Task: estimate the DFT-PBEsol result for Mo₂NiRh (Pmm2).
Answer: density of states within about 0.2 eV of the Fermi energy 0.761 states/eV per atom, average Fermi velocity 3.989 10⁵ m/s, Hill-averaged shear modulus G_H 126.2 GPa, aggregate Young's modulus Y (VRH) 329.2 GPa, polarization-averaged intraband plasma energy 5.564 eV and orientation-averaged ρλ product 7.897 10⁻¹⁶ Ω m²

Q: What does PET-OMat-S (machine-learned potential) give for Fe₂MnPd (Cmmm) (remark: not the ground state)?
A: The wavenumber of the lowest-lying optical phonon at the Brillouin zone centre (negative if imaginary) is 90.73 cm^-1.

Q: What does DFT-PBEsol give for MoPtAl₂ (P4/mmm) (-3% biaxial (001) strain at constant perpendicular cell length) (remark: without LO-TO splitting)?
A: The ω_max(Γ) is 399 cm^-1.

Q: What does DFT-r2SCAN give for Ta₃Nb₃Ru₂ (I4mm)?
A: The volumetric mass density is 12.61 g/cm3, the mean NN distance is 2.780 Å, the unit-cell parameter a is 4.539 Å, the c is 13.08 Å, the average distance from Ta to its 8 nearest neighbors is 2.815 Å and the average distance from Nb to its 8 nearest neighbors is 2.798 Å.

Task: estimate the DFT-PBEsol result for Sn₂PbSi (C2).
Answer: Θ_D (elastic) 196.8 K

Q: What does DFT-HSE06 give for Cd₂Zn₄S₅Se (R3m) (remark: without LO-TO splitting)?
A: The ω_max(Γ) is 340 cm^-1.

Task: estimate the DFT-r2SCAN result for ScGaAl2N4 (P-42m).
Answer: calculated VBM–CBM gap 3.47 eV

Q: What does optB88-vdW give for CuAuSn (I4/mmm) (+4.5% uniaxial strain along [110])?
A: The density of states within about 0.2 eV of the Fermi energy is 0.336 states/eV per atom and the σ (uniaxial, tension positive) is 2.104 GPa.